First-principles data

Task: estimate the TASK result for rhombohedral Zn$_4$PbSe$_2$Te$_3$ (No. 160).
Answer: electron effective mass 0.84 mₑ

Q: What does DFT-HSE06 give for BaPtS6 (P-1) (remark: doubtful)?
A: The electron effective mass is 0.86 mₑ.

Task: estimate the DFT-r2SCAN result for Na3RbAg2Bi2 (Pm).
Answer: electron effective mass 0.16 mₑ

Q: What does DFT-r2SCAN give for tetragonal NbInNa$_2$O$_4$ (No. 121)?
A: The electron effective mass is 0.61 mₑ.

Task: estimate the SOGGA result for BeHg3TeS3 (R3m).
Answer: electron effective mass 0.08 mₑ

Task: estimate the TASK result for monoclinic Br$_2$ICl (No. 12) (remark: doubtful).
Answer: electron effective mass 2.55 mₑ

Q: What does DFT-r2SCAN give for tetragonal ordered Cs$_{0.5}$Rb$_{0.5}$SrAs (No. 99)?
A: The electron effective mass is 0.25 mₑ.

Q: What does DFT-PBEsol give for half-Heusler SnCoTa (No. 216)?
A: The electron effective mass is 1.20 mₑ.

Task: estimate the optB86b-vdW result for cubic ThCdF$_6$ (No. 225).
Answer: electron effective mass 0.71 mₑ

Task: estimate the PBEsol+D3 result for ZnSiSe3 (R-3).
Answer: electron effective mass 0.09 mₑ

Q: What does HLE17 give for cubic ordered Rb$_{0.5}$K$_{0.5}$ZnF$_3$ (No. 225)?
A: The electron effective mass is 0.52 mₑ.

Task: estimate the DFT (LDA) result for rhombohedral Tl$_2$SrO$_2$ (No. 166).
Answer: electron effective mass 0.23 mₑ